Simulation summary

compound  symmetry  theory  result
rhombohedral Fe8TaHf3  #160  r²SCAN  first-neighbor distance r(Fe–Fe) 2.45 Å; nearest-neighbour Hf–Fe distance 2.86 Å; nearest-neighbour Ta–Fe distance 2.88 Å
tetragonal Al9TaSc2  #123  r²SCAN  first-neighbor distance r(Al–Al) 2.82 Å; nearest-neighbour Ta–Al distance 2.82 Å; nearest-neighbour Sc–Al distance 2.86 Å